Computed values

Calculations on the As-C pair (As_Si–C_i) in Si (charge 0, spin 1/2, about Cs symmetry, nucleus: Si with 4 Si at 2.35 to 2.36 Å, 3.32 Å from the atom with the most spin, mean of 2 alike) with HSE06 (remark: sensitive to the k-mesh; the isotropic part lacks core polarization) yield a ²⁹Si Fermi contact term of -32.8 MHz and an anisotropic part b of the silicon-29 hyperfine interaction (where A∥ = a + 2b) of -4.23 MHz.